DFT results

Within r²SCAN, Sc5MgPd4 [P4/mmm] is found to have an ε2^inter(3 eV) of 5.4 and an ε2^inter(5 eV) of 13.